{"formula": "inverse trirutile WV₂O₆", "case": "point defect Pd_V, 1 in 8", "xc": "vdW-DF-cx", "remark": "doubtful: it includes the strain energy of another functional's geometry", "ΔE_sub [eV]": 4.79}
{"formula": "WGe2", "sg": "I4/mmm", "case": "Cu substituting for Ge, 1 in 18", "xc": "LDA", "remark": "doubtful: it includes the strain energy of another functional's geometry", "ΔE_sub [eV]": 0.67}
{"formula": "K₂PdS₂", "sg": "Pbam", "xc": "PET-OMAD-S (machine-learned potential)", "E_f [eV per atom]": -0.92}
{"formula": "ZrS₂I₂", "sg": "C2/m", "case": "sheet, 1 layer", "xc": "HSE06+D3", "theoretical band-gap energy [eV]": 2.42}
{"formula": "TaRh8", "sg": "I4/mmm", "xc": "PET-OMat-S (machine-learned potential)", "c44 [GPa]": 165.8, "Poisson's ratio (Hill)": 0.277, "polycrystalline longitudinal elastic wave velocity vl [km/s]": 5.650, "polycrystalline shear wave velocity [km/s]": 3.140, "elastic-constant Debye temperature TD [K]": 427.7}
{"formula": "Ba₂MgPd₄Sb₃", "sg": "P-4m2", "case": "neutral point defect Pd_Sb (4-fold site), 30-atom cell", "xc": "HSE06", "near-Fermi-level density of states (DOS, window half-width ≈ 0.4 eV) [states/eV per atom]": 0.415}
{"formula": "CdZn₂SeTe₂", "sg": "I-4m2", "xc": "Stillinger-Weber (force field)", "minimum optical phonon frequency ω_min at the Γ point (imaginary modes negative) [cm-1]": 70.76}
{"formula": "Zn5S3Te2", "sg": "Cm", "case": "neutral Te-on-S antisite (site 1 of 3), 30-atom cell, from the pure elements", "xc": "r²SCAN+D4+SOC", "remark": "doubtful: it includes the strain energy of another functional's geometry", "formation energy E_f [eV]": 0.80}